Computed values

The (100) surface of TbNi2B2C [I4/mmm] (5.2 Å film) was studied in HSE06 hybrid DFT (remark: doubtful: it includes the strain energy of another functional's geometry), where its E_surf equals 2.3 J/m^2.
Within r2SCAN meta-GGA, the (100) surface of K2SnBr4 [C2/m] (12.4 Å film) is found to have an E_surf of 0.1 J/m^2.
The (111) surface plane of Co6BSn2 [Fm-3m] (film 4.3 angstroms in thickness) was studied in DFT (PBEsol), where its E_surf equals 1.9 J/m^2.
Within r2SCAN+SOC, the (110) surface of SrMg4 [I4/m] (5.1 Å film) (remark: doubtful: it includes the strain energy of another functional's geometry) is found to have an E_surf of 0.6 J/m^2.